Calculated properties

According to r²SCAN, tetragonal Na11Bi9 (I4/m, No. 87) has a V/N of 28.4 Å³/atom.
According to r²SCAN, orthorhombic FeGe2S5 (C2221, No. 20) has a V/N of 22.4 Å³/atom.
At the r²SCAN level, tetragonal Li2IrSb (P4/nmm, No. 129) shows a V/N of 15.6 Å³/atom.
According to r²SCAN, orthorhombic PtHf2MoO6 (Cmmm, No. 65) has a V/N of 12.6 Å³/atom.